Simulation summary

4-monolayer-thick MoS2 film stacked AbA/BcB/CbC/AcA from bottom to top, sites lettered from the bottom, anions in capitals by rev-vdW-DF2 with spin-orbit coupling (remark: not checked against measurements) → mean electrostatic potential at layer 2's atoms minus layer 1's (from the bottom) -53.0 mV, mean electrostatic potential at layer 3's atoms minus layer 2's (from the bottom) 0.0 mV, mean electrostatic potential at layer 4's atoms minus layer 3's (from the bottom) 53.0 mV
5-layer stack of WS2 in AbA BcB CaC BcB AbA stacking, sites lettered from the bottom, anions in capitals by HSE06 on r2SCAN+rVV10 geometries (remark: not checked against measurements) → mean electrostatic potential at layer 2's atoms minus layer 1's (from the bottom) -41.6 mV, mean electrostatic potential at layer 3's atoms minus layer 2's (from the bottom) -48.6 mV, mean electrostatic potential at layer 4's atoms minus layer 3's (from the bottom) 48.6 mV, mean electrostatic potential at layer 5's atoms minus layer 4's (from the bottom) 41.6 mV
5-layer stack of WSe2 in AbA BcB CbC BcB CbC stacking, sites lettered from the bottom, anions in capitals by rev-vdW-DF2 with spin-orbit coupling (remark: not checked against measurements) → mean electrostatic potential at layer 2's atoms minus layer 1's (from the bottom) -41.7 mV, mean electrostatic potential at layer 3's atoms minus layer 2's (from the bottom) -1.3 mV, mean electrostatic potential at layer 4's atoms minus layer 3's (from the bottom) -0.1 mV, mean electrostatic potential at layer 5's atoms minus layer 4's (from the bottom) -9.3 mV
5-layer stack of BN in Ab Ca Ab Ca Ac stacking, sites lettered from the bottom, anions in capitals by rev-vdW-DF2 with spin-orbit coupling (remark: not checked against measurements) → mean electrostatic potential at layer 2's atoms minus layer 1's (from the bottom) -103.0 mV, mean electrostatic potential at layer 3's atoms minus layer 2's (from the bottom) 131.9 mV, mean electrostatic potential at layer 4's atoms minus layer 3's (from the bottom) -133.9 mV, mean electrostatic potential at layer 5's atoms minus layer 4's (from the bottom) -30.8 mV